* OsSi (space group Pm-3m), neutral Os vacancy, 32-atom cell: r2SCAN meta-GGA mean outward shift of the defect site's first shell of neighbours -0.123 Å, largest shift of a host atom 0.123 Å
* tetragonal Y$_{2}$In$_{3}$Al$_{3}$N$_{8}$ (space group P$\bar{4}$), neutral Y vacancy (site 2 of 2), supercell of 32 atoms: DFT (PBEsol) net spin moment of the cell 3 μB, largest spin moment on one atom 0.510 μB
* orthorhombic TaVB$_{3}$ (space group Cmcm): PET-MAD-S 1.6 (machine-learned potential) lowest optical phonon at the zone centre (negative if imaginary) 129.6 cm⁻¹
* Pd4Au3Sn2 (space group C2/m), (001) surface, 8.4 Å film: DFT (PBEsol) surface energy 1.41 J/m²